{"formula": "LiAlF4", "sg": "P-43m", "xc": "rSCAN", "ΔHf [eV/atom]": -3.57}
{"formula": "monoclinic SrSnO2", "sg": "P21/m", "case": "+2.25% shear strain between [001] and [010]", "xc": "HSE06", "calculated electronic band gap [eV]": 2.61}
{"formula": "orthorhombic WFeCo2P2", "sg": "Pmc21", "case": "-4.5% biaxial strain in the (001) plane", "xc": "PBE", "atomic volume [A^3/atom]": 11.2}
{"formula": "tetragonal HfZrSi2O8", "sg": "I-4", "case": "+2% uniaxial strain along [001]", "xc": "PET-MAD-S 1.6 (machine-learned potential)", "E(ε) − E(0) [meV/atom]": 3.174, "applied uniaxial stress (σ > 0 for tension) [GPa]": 5.013}